crystal  space group  case  functional  remark  result
WAsI  P-6m2  -  r2SCAN meta-GGA  doubtful: it includes the strain energy of another functional's geometry  E_f 0.5 eV per atom
Ti2Mo2C3  R3m  +1% biaxial strain in the (0001) plane  PET-OMat-S (machine-learned potential)  -  energy relative to the unstrained structure 3.373 meV per atom; avg. in-plane stress (+ = tension) 4.340 GPa